Formula  Symmetry  Case  Method  Remark  Result
hexagonal Ti  P63/mmc  Li on Ti's site at the top of the slip by 1/3[-12-10] on (10-10)  r²SCAN  this method probably overstates the magnetism  nearest-neighbour distance of Li at the site closest to the fault plane 2.67 angstrom; dNN(Li) far from the fault 2.865 angstrom
gaseous Mg(vinyl)Cl  -  name: chloro(vinyl)magnesium  binary-encounter-Bethe (BEB) theory on G0W0 levels//ωB97X-D3(BJ)  not checked against measurements  total electron-impact ionization cross section at 12 eV 0.642 Å²; total electron-impact ionization cross section at 15 eV 2.45 Å²; total electron-impact ionization cross section at 20 eV 5.32 Å²; total electron-impact ionization cross section at 30 eV 8.97 Å²; total electron-impact ionization cross section at 50 eV 11.5 Å²; total electron-impact ionization cross section at 70 eV 11.7 Å²
elementary step Ir(CH2CHCH2)3* + O* → Ir(CH2CHCH2)2* + CH2CH(CH2)O* on Ir(100)  -  -  harmonic transition-state theory on optB88-vdW//rev-vdW-DF2  the same calculation in rev-vdW-DF2 missed its lab check on barriers; only an estimate, as no saddle converged  base-10 logarithm of the per-site forward rate constant in s⁻¹ at 200 °C and unit coverages 9.2; base-10 logarithm of the per-site forward rate constant in s⁻¹ at 300 °C and unit coverages 9.8; base-10 logarithm of the per-site forward rate constant in s⁻¹ at 400 °C and unit coverages 10.3; log10 of the backward rate constant in site⁻¹ s⁻¹ at 300 °C and unit coverages -22.1
clean Si(001)-(2×1) surface  -  band of the antisymmetric Si-C stretch of C bonded to four Si (mixed with the bend of SiH bonded to C and two Si; skeletal bend at C bonded to four Si; one mode per cell) at the reacting site after the step SiH2Cl2(g) → SiHCl2* + H* (at the two atoms of one dimer (bare Si and bare C)), 2.4 nm² per periodic cell  rev-vdW-DF2  not checked against measurements; the product may have lower forms; less sure, as it couples to atoms that were held  infrared band strength per cell for out-of-plane polarisation 0.0 km/mol